DFT results

the gas-phase proton-transfer reaction Al(C$_{2}$H$_{5}$)$_{2}$I + HI → Al(C$_{2}$H$_{5}$)I$_{2}$ + C$_{2}$H$_{6}$ was studied in ωB97X-D3(BJ), where its r(Al–I) for the bond formed in the first product equals 2.45 Å, its Mayer bond order of the first product's new aluminum–iodine bond equals 1.23, its q$_{Hirshfeld}$(Al) in product 1 equals 0.43 e, its length of the newly formed H–C bond in the second product equals 1.10 Å and its MBO of the newly formed H–C bond in product 2 equals 0.98. an intermediate in the gas-phase ligand metathesis NbI$_{5}$ + Al(C$_{2}$H$_{5}$)$_{3}$ → Nb(C$_{2}$H$_{5}$)I$_{4}$ + Al(C$_{2}$H$_{5}$)$_{2}$I (singlet state, after bond formation but before bond cleavage) was studied in ωB97X-D3(BJ), where its aluminum–iodine distance for the bond that the reaction forms equals 2.60 Å and its Al-I Mayer bond order (bond formed by the reaction) equals 0.54.